Simulation summary

* Si(100)-(2×1), with one OH and one H on each dimer, and every OH on the same side of the row, etch step (*Si)2(*SiH)Si(OH) + HBr(g) → (*Si)2SiBr(OH) + *SiH2 (HBr breaking the Si-Si dimer bond), 1.18 nm² cell: transition-state theory on ωB97M-V//r2SCAN+rVV10 with a CCSD(T) cluster correction (remark: r2SCAN+rVV10 missed its lab check on barriers) log10(rate/s⁻¹) per free site, from the gas at 1 Torr and 25 °C -11.0, log10(rate/s⁻¹) per free site, from the gas at 1 Torr and 250 °C -5.2, log10(rate/s⁻¹) per free site, from the gas at 1 Torr and 600 °C -2.0, log10 of the first-order rate constant in s⁻¹ for reaction of the adsorbed reactant at 25 °C -6.4, log10 of the first-order rate constant in s⁻¹ for reaction of the adsorbed reactant at 250 °C 2.0, log10 of the first-order rate constant in s⁻¹ for reaction of the adsorbed reactant at 600 °C 6.4
* a-SiO₂ with 4.1 F atoms/nm², etch step (*O)2SiF2 + FNO(g) → (*O)SiF3 + *ONO (FNO breaking the Si-O back bond), 1.45 nm² slab cell, reaction at the Si with starting bonds of 1.56 and 1.58 Å to F and 1.60 and 1.61 Å to O, of which the 1.61 Å one is cleaved: transition-state theory on rev-vdW-DF2//r2SCAN+rVV10 (remark: r2SCAN+rVV10 missed its lab check on barriers; a lower path may exist; one patch of a glass that a learned potential made; one site of one small amorphous model; the surface is metastable, as it has a lower form) log10(r/s⁻¹) for barrier crossing per vacant site from the gas at 1 Torr and 25 °C -1.8, log10(r/s⁻¹) for barrier crossing per vacant site from the gas at 1 Torr and 250 °C -0.6, log10(r/s⁻¹) for barrier crossing per vacant site from the gas at 1 Torr and 600 °C 0.3, base-10 logarithm of the first-order rate constant in s⁻¹ for reaction of the adsorbed reactant at 25 °C 4.2, base-10 logarithm of the first-order rate constant in s⁻¹ for reaction of the adsorbed reactant at 250 °C 7.1, base-10 logarithm of the first-order rate constant in s⁻¹ for reaction of the adsorbed reactant at 600 °C 8.6
* H-passivated Si(001)-2×1, except at the reaction site, with a single subsurface Ge atom just below that site, reaction SiHCl3(g) → SiHCl2* + Cl* (dissociative adsorption) at the two atoms of one dimer (bare Si and bare Si), 2.36 nm² surface cell: transition-state theory on RPBE//r2SCAN+rVV10 (remark: r2SCAN+rVV10 missed its lab check on barriers) log10(rate/s⁻¹) per free site from the gas at 1 Torr, 400 °C -2.7, log10(rate/s⁻¹) per free site from the gas at 1 Torr, 600 °C -1.8, log10(rate/s⁻¹) per free site from the gas at 1 Torr, 800 °C -1.1, log10(rate/s⁻¹) per free site from the gas at 1 Torr, 1000 °C -0.7